Computed values

formula & space group & case & functional & result \\
\hline
monoclinic zirconium tetraiodide (ZrI4) & C2/c & -2.25% (001) biaxial strain, out-of-plane dimension fixed & PBE+D3(BJ) & mean NN distance 2.776 Å; shortest bond length from Zr to its first coordination sphere 2.708 Å; maximum distance from Zr to its first-shell neighbors 3.009 Å \\
orthorhombic Cu3Ru & Cmmm & cell parameters taken from CoCu3 & GGA-PBEsol & mean NN distance 2.452 Å; average distance from the Ru site to its 12 nearest neighbors 2.507 Å \\